Simulation summary

compound	symmetry	method	mean Nb on-site force constant [N/m]	mean O on-site force constant [N/m]
R-Nb2O5	C2/m	DFT-r2SCAN	536	234